Calculated properties

## clean Mo(110), Cl atom (in Cl2W; bonded to W, and to 3 Mo of the surface) of reacted WCl6 (split into Cl2W (on Mo) and 4 × Cl (on Mo)), θ = 0.89 nm⁻²
r²SCAN ΔSCF on r²SCAN+rVV10 geometries results
remark: its lab check passed, but had no case like this; other products may be lower
binding energy of the Cl 2p3/2 photoemission line (zero at the Fermi level, calibrated using one measured line): 199.84 eV

## amorphous HfO2 surface with OH at an areal density of 6.7 nm⁻², Cl atom (bonded to Si; one of 3 alike) of intact adsorbed Si2Cl6, θ = 0.84 nm⁻²
r²SCAN ΔSCF on r²SCAN+rVV10 geometries results
remark: its lab check passed, but had no case like this; one small patch, and a learned potential made the glass; at best metastable, as a reacted form is lower
Cl 2p3/2 binding energy (referenced to the vacuum level of the adsorbate-free surface, calibrated to one measured line): 203.87 eV

## clean Ge(100)-p(2×2) surface with asymmetric dimers, Cl atom (in Cl2Si; bonded to Si; one of 2 alike) of the adsorbed product of the step SiCl3* → SiCl2* + Cl* (earlier: Si2Cl6 dissociates at its bond to SiCl3; SiCl3 = trichlorosilyl), θ = 0.78 nm⁻²
r²SCAN ΔSCF on r²SCAN+rVV10 geometries results
remark: its lab check passed, but had no case like this; the product may have lower forms
Cl 2p3/2 binding energy (referenced to the vacuum level of the adsorbate-free surface, calibrated to one measured line): 203.94 eV

## pristine (110) facet of rutile-type TiO2, Cl atom (in Cl3Si; bonded to Si, and to Ti of the surface; Cl-Si 2.11 Å, Cl-surface Ti 2.67 Å) of the adsorbed product of the step Si2Cl6 → SiCl3* + SiCl3* (SiCl3 = trichlorosilyl), θ = 0.87 nm⁻²
PBEsol ΔSCF on r²SCAN+rVV10 geometries results
remark: its lab check passed, but had no case like this; the product may have lower forms
Cl 2p3/2 binding energy (referenced to the vacuum level of the adsorbate-free surface, calibrated to one measured line): 205.53 eV

## hydroxylated wz-ZnO(0001) (5.6 μ-OH nm⁻²), Cl atom (bonded to B) of intact adsorbed BCl3, θ = 0.92 nm⁻²
r²SCAN ΔSCF on r²SCAN+rVV10 geometries results
remark: its lab check passed, but had no case like this; the slab has an unscreened polarization field; the slab's own field lowers the top's lines by roughly 0.2 eV against the substrate's; at best metastable, as a reacted form is lower; a bond of the surface opens
Cl 2p3/2 binding energy (referenced to the vacuum level of the adsorbate-free surface, calibrated to one measured line): 202.10 eV

## pristine β-Si3N4(0001), Cl atom (in Cl4Si2; bonded to Si, and to Si of the surface; Cl-Si 2.22 Å, Cl-surface Si 2.33 Å) of reacted Si2Cl6 (split into Cl4Si2 (on N and Si) and 2 × Cl (on Si)), θ = 0.67 nm⁻²
r²SCAN ΔSCF on r²SCAN+rVV10 geometries results
remark: its lab check passed, but had no case like this; the surface is metastable, as it has a lower form; other products may be lower
Cl 2p3/2 binding energy (referenced to the vacuum level of the adsorbate-free surface, calibrated to one measured line): 206.05 eV

## bare C54-TiSi2(001), Cl atom (bonded to Ti of the surface; one of 3 alike) of reacted WCl6 (split into Cl3W (on Si and Ti) and 3 × Cl (on Ti)), coverage 0.64 per nm²
RPBE ΔSCF on r²SCAN+rVV10 geometries results
remark: its lab check passed, but had no case like this; the thin slab distorts; the surface is metastable, as it has a lower form; other products may be lower
binding energy of the Cl 2p3/2 photoemission line (zero at the Fermi level, calibrated using one measured line): 197.89 eV

## pristine β-Ga2O3(010), Cl atom (in Cl3Ti; bonded to Ti, and to Ga of the surface; one of 2 alike) of the adsorbed product of the step TiCl4 → TiCl3* + Cl*, θ = 0.73 nm⁻²
PBEsol ΔSCF on r²SCAN+rVV10 geometries results
remark: its lab check passed, but had no case like this; the surface is metastable, as it has a lower form; the product may have lower forms
Cl 2p3/2 binding energy (referenced to the vacuum level of the adsorbate-free surface, calibrated to one measured line): 205.14 eV

## clean monoclinic ZrO2(-111) slab, Cl atom (in Cl5W; bonded to W; Cl-W 2.27 Å; one of 2 alike) of reacted WCl6 (split into Cl5W (on O and Zr) and Cl (on Zr)), θ = 0.75 nm⁻²
PBEsol ΔSCF on r²SCAN+rVV10 geometries results
remark: its lab check passed, but had no case like this; other products may be lower; less sure, as electrons probably drifted into a level that the hole pulls down
Cl 2p3/2 binding energy (referenced to the vacuum level of the adsorbate-free surface, calibrated to one measured line): 204.58 eV